formula & space group & case & theory & net spin moment of the cell [μB] & largest spin moment on one atom [μB] \\
\hline
calcium gadolinium oxide (Ca₃Gd₄O₉) & R3, rhombohedral & lutetium dopant on a calcium site (Lu(Ca)) (site 2 of 3), site fraction 1/6 & PBEsol & 55.09 & 6.819 \\